| Crystal | Symmetry | Case | Functional | Remark | Result |
|---|---|---|---|---|---|
| Cs2MoCl4I2 | I4/mmm | neutral Cl vacancy, 36-atom cell | r2SCAN meta-GGA | - | mean radial displacement of the defect's first coordination shell (positive outward) 0.105 Å; largest atomic shift in the host crystal 0.990 Å |
| Pd4Si | Fdd2 | Ga_Si center, 1 in 6 | DFT (PBEsol) | - | density of states N(E) averaged over approximately E_F ± 0.4 eV 0.536 states/eV per atom |
| Sr3Sn2O7 | Cmcm | Sc_Sr center (5-fold site), 1 in 6 | r2SCAN meta-GGA | - | unit-cell parameter a 20.65 Å; lattice constant b 5.747 Å; c-axis lattice parameter 5.770 Å; mean distance between the dopant and its 5 nearest neighbours 2.204 Å; volumetric strain based on volume per atom 0.485 % |
| W3Cr2 | P4/mmm | - | HSE06 hybrid DFT | - | calculated band gap E_g 0.00 eV |
| CrPt5P | P4/mmm | V_Pt^{0} center (11-fold site), 28-atom cell | DFT (PBEsol) | - | mean radial displacement of the defect's first coordination shell (positive outward) -0.054 Å; largest atomic shift in the host crystal 0.084 Å |
| AgCu2Al2 | P4/mbm | - | PET-MAD-S 1.6 (machine-learned potential) | without LO-TO splitting | ω_max(Γ) 345 cm⁻¹ |
| IrCo5Ni | Cm | - | r2SCAN meta-GGA | - | density of states N(E) averaged over approximately E_F ± 0.4 eV 0.938 states/eV per atom; spin polarization near the Fermi level -62.03 %; maximum atom-resolved spin moment 1.950 μB |
| CuAl2-type FeGe2(100) | - | 11.6 Å film | r2SCAN meta-GGA | - | work function φ 4.93 eV |
| Pd3Se4 | R-3m | Te_Se center (site 1 of 2), 1 in 16 | rVV10 | - | density of states N(E) averaged over approximately E_F ± 0.4 eV 0.457 states/eV per atom |
| NbCuSn(010) | Pnma | 7.8 Å film | optPBE-vdW | - | density of states N(E) averaged over approximately E_F ± 0.2 eV 0.575 states/eV per atom |
| γ-TiAl | - | Hf_Ti center, 1 in 16 | DFT (PBEsol) | - | density of states N(E) averaged over approximately E_F ± 0.4 eV 0.893 states/eV per atom |
| Ti2S3 | P-31c | Ti_i^{0} center, 40-atom cell | r2SCAN+D3(BJ) | - | density of states N(E) averaged over approximately E_F ± 0.4 eV 0.658 states/eV per atom |